Computed values

According to r2SCAN+rVV10, HgCaSrAs2 [Cmc2_1] has a heat of formation of -1.08 eV/atom.
According to DFT-r2SCAN, Mg4NiCu [P4/mcc] has an average QTAIM charge of Mg of 1.33 e, an average QTAIM charge of Ni of -2.98 e and an average QTAIM charge of Cu of -2.35 e.
At the DFT-r2SCAN level, Zr2CSb [R-3m] shows a heat of formation of -0.83 eV/atom.
According to r2SCAN+rVV10, AgGeTe2 [Pmn21] has an electric field gradient Vzz at Ag of 5.98 ×10²¹ V/m², an electric field gradient asymmetry η at the silver nucleus of 0.01, an electric field gradient Vzz at Ge of -8.22 ×10²¹ V/m², an electric field gradient asymmetry η at the germanium nucleus of 0.37, an unsigned quadrupole coupling constant (QCC) of Ge of 39.0 MHz and a highest nuclear quadrupole resonance frequency of germanium of 6.42 MHz.